Task: estimate the r²SCANh result for tetragonal ordered CsCl0.5Br0.5 (P4/mmm, tetragonal).
Answer: calculated bandgap 5.7 eV

Task: estimate the HSE06 result for tetragonal aluminium sulphide (Al2S3) (I41md, tetragonal).
Answer: calculated bandgap 4.3 eV
In the lab, Al2S3 (P61) shows a band gap of 4.1 eV.

Task: estimate the LDA result for Cd3Zn5S8 (P3m1) (on the lattice of Mg3Zn5S8).
Answer: calculated bandgap 1.2 eV

Task: estimate the r²SCAN+D3(BJ) result for trigonal InAl5As3Bi3 (P3m1, trigonal).
Answer: calculated bandgap 0.0 eV